{"compound": "ordered AlAs0.5Sb0.5 (11-20) surface", "space_group": "R3m, #160", "system": "film thickness 4.2 Å", "method": "PET-OMAD-S (machine-learned potential)", "surface energy [J/m²]": 0.57}
{"compound": "β-FeB (001) surface", "space_group": "Pnma, #62", "system": "film thickness 8.0 Å", "method": "LDA", "density of states within about 0.2 eV of the Fermi level [states/eV per atom]": 0.645, "spin polarisation near the Fermi level [%]": -34.35, "largest spin moment on one atom [μB]": 2.210}
{"compound": "SbInSe2Te", "space_group": "R3m, #160", "system": "neutral missing tellurium atom, 35-atom supercell, referenced to the pure elements", "method": "MACE-MPA-0+D3(BJ) (machine-learned potential)", "defect formation energy [eV]": 0.80}
{"compound": "Sn4Ge3 (110) surface", "space_group": "C2/m, #12", "system": "film thickness 8.0 Å", "method": "LDA", "density of states within about 0.2 eV of the Fermi level [states/eV per atom]": 0.427}
{"compound": "LiBiCl2Br2", "space_group": "Cmmm, #65", "method": "MACE-MPA-0+D3(BJ) (machine-learned potential)", "remark": "without LO-TO splitting", "top optical phonon [cm⁻¹]": 257}
{"compound": "ordered Sn0.2Si0.8C", "space_group": "R3m, #160", "method": "HSE06@PBE", "computed widest gap near the Fermi level [eV]": 1.908, "computed gap between filled and empty levels [eV]": 1.908}
{"compound": "ordered TiGe0.5Si1.5", "space_group": "C222, #21", "system": "neutral missing titanium atom (site 3 of 3), 24-atom supercell, referenced to the pure elements", "method": "PBEsol", "defect formation energy [eV]": 4.00}
{"compound": "Bi2Sb2Se3STe2", "space_group": "Pm, #6", "method": "PBE+D3", "computed band gap [eV]": 0.51}
{"compound": "PtNiCuAl3", "space_group": "R3m, #160", "system": "nickel-site iron, on 1 of 4 sublattice sites", "method": "r2SCAN", "density of states within about 0.4 eV of the Fermi level [states/eV per atom]": 0.460, "spin polarisation near the Fermi level [%]": -11.11, "net spin moment of the cell [μB]": 3.673, "largest spin moment on one atom [μB]": 3.183}
{"compound": "ordered Sn0.75Si0.25S2", "space_group": "C2/m, #12", "system": "ultrathin sheet, layer count 2", "method": "PBE+D3(BJ)", "electron affinity [eV]": 5.34}
{"compound": "ordered GaSb0.25As0.75", "space_group": "P-43m, #215", "method": "PBEsol", "energy of formation [eV per atom]": -0.24}
{"compound": "PtCuAl2", "space_group": "P4/mmm", "system": "neutral Cu-on-Pt antisite, 32-atom cell, from the pure elements", "method": "PET-OMAD-S (machine-learned potential)", "defect formation energy [eV]": 1.52}
{"compound": "WTaS3Se", "space_group": "P3m1", "system": "neutral S vacancy (site 2 of 6), 36-atom cell", "method": "LDA", "density of states within about 0.4 eV of the Fermi level [states/eV per atom]": 0.393}
{"compound": "ordered Hf0.5Ti0.5O2 (100) surface", "space_group": "I-4m2, #119", "system": "film thickness 3.9 Å", "method": "PBEsol", "surface energy [J/m²]": 0.74}
{"compound": "CsC8 (10-10) surface", "space_group": "P6/mmm, #191", "system": "film thickness 8.6 Å", "measured": "bulk CsC8 (phase not stated): band gap 0 eV (a metal, no gap)", "method": "PBEsol", "computed band gap [eV]": 0.00}
{"compound": "ordered Mg0.6Zn0.4O (100) surface", "space_group": "C2/m, #12", "system": "film thickness 17.3 Å", "method": "PBE+U", "work function [eV]": 4.99}
{"compound": "CrAlO2Cl2", "space_group": "Pmm2, #25", "system": "ultrathin sheet, 1-layer-thick film", "method": "rev-vdW-DF2", "largest spin moment on one atom [μB]": 2.808}
{"compound": "δ-TiH2 (111) surface", "system": "film thickness 12.8 Å", "method": "PBEsol", "density of states within about 0.2 eV of the Fermi level [states/eV per atom]": 0.711}
{"compound": "AgInI4", "space_group": "P2/m, #10", "method": "PBE+D3(BJ)", "computed widest gap near the Fermi level [eV]": 1.322, "computed gap between filled and empty levels [eV]": 0.526}
{"compound": "SnMgO2 (010) surface", "space_group": "P21/m, #11", "system": "film thickness 7.0 Å", "method": "LDA", "computed smallest direct gap [eV]": 1.695}
{"compound": "HfMoCN", "space_group": "P3m1, #156", "method": "LDA", "density of states within about 0.2 eV of the Fermi level [states/eV per atom]": 0.350, "mean Fermi velocity [10⁵ m/s]": 3.622}
{"compound": "ordered MoSe1.75S0.25", "system": "ultrathin sheet", "method": "r2SCAN", "remark": "doubtful", "ionization potential [eV]": 5.49}
{"compound": "HfZrC2", "space_group": "Pmmn", "system": "neutral Zr vacancy, 32-atom cell, from the pure elements", "method": "PBE", "remark": "doubtful: it includes the strain energy of another functional's geometry", "defect formation energy [eV]": 8.80}
{"compound": "BN", "space_group": "Fmm2", "system": "neutral B vacancy, 24-atom cell", "method": "rev-vdW-DF2", "mean outward shift of the defect site's first shell of neighbours [Å]": 0.075, "largest shift of a host atom [Å]": 0.084}